First-principles data

Ti<sub>5</sub>Mo<sub>3</sub> (space group #25); HISS; density of states within about 0.4 eV of the Fermi level: 0.862 states/eV per atom
D03-ordered triiron aluminide, Sc on the Fe site (Sc<sub>Fe</sub>) (next to 4 Al and 4 Fe), substitution level 1/24; DFT-LDA; density of states within about 0.4 eV of the Fermi level: 1.136 states/eV per atom; spin polarisation near the Fermi level: -9.00 %; net spin moment of the cell: 40.26 μB; largest spin moment on one atom: 2.195 μB